{"formula": "gas-phase DI process e⁻ + Si(NSi2H6) → Si + NSi2H6⁺ + 2e⁻ accompanied by isomerization of the fragment ion", "xc": "ωB97M-V//ωB97X-D3(BJ)", "remark": "not checked against measurements", "thermodynamic energy threshold E_thr at 0 K [eV]": 10.26}
{"formula": "gas-phase ion-pair formation e⁻ + Ti(vinyl)4 → Ti(vinyl)3⁺ + C2H3⁻ + e⁻", "xc": "PBE0-D3(BJ)//ωB97X-D3(BJ)", "remark": "not checked against measurements", "thermodynamic energy threshold E_thr at 0 K [eV]": 8.18}
{"formula": "alpha-Al2O3", "sg": "R-3c", "case": "V on Al's site, charge -1, 3 unpaired electrons, no free-carrier scattering, 1e20 defects/cm³, averaged over directions", "xc": "HSE06 (partly with r2SCAN force constants) + T-matrix and Boltzmann transport", "remark": "the same calculation in r2SCAN missed its lab check on dopants that give free carriers; the defect's scattering is probably a little low; leaves out scattering by the defect's spin or reorientation", "κ_ph at T = 200 K [W/m·K]": 59.5, "κ_ph at T = 400 K [W/m·K]": 23.6, "κ_ph at T = 600 K [W/m·K]": 15.4}
{"formula": "reduced-density amorphous InGaZnO4 (ρ = 5.53 g cm⁻³)", "case": "O atom (bonded to 1 Ga and 2 Zn; 3.25 Å from the defect) at an O vacancy holding one H (charge -1; as H on metal; the missing O was bonded to 1 In and 2 Ga; nearest metals Ga at 1.6 Å, In at 2.1 Å, Ga at 2.5 Å, Zn at 3.4 Å and In at 3.5 Å)", "xc": "r²SCAN", "remark": "such values missed their lab check; a learned potential made the glass; metals trap two of the electrons, and in HSE06 such forms are almost never as stable as charge +1; includes a lasting rearrangement of the glass", "¹⁷O quadrupole coupling constant (C_Q) [MHz]": 4.28, "quadrupolar asymmetry parameter η_Q": 0.81}